| compound | symmetry | case | method | energy relative to the P3m1 order with 17% unlike pairs [meV/atom] |
|---|---|---|---|---|
| ordered Mg0.5Zn0.5O | P3m1 | ordered P3m1 structure with 50% unlike-atom pairs | DFT-PBE | -4.870 |